First-principles data

crystal  space group  case  functional  remark  result
Ga2AlPAs2  No. 156  -  PBEsol+SOC  -  electron effective mass m* 0.07 m0
Hf2ZrPbO8  No. 82  -  r2SCAN  -  mean clamped-ion dielectric constant 5.319; polarization-averaged long-wavelength refractive index 2.306; double refraction (ne − no) -0.145
Ag2TeI4  I4/m  +0.8% biaxial strain in the (100) plane  HSE06  -  calculated electronic band gap 2.5 eV
ScZr2Mg  No. 119  -  r2SCAN  without LO-TO splitting  top zone-centre optical mode 259 cm⁻¹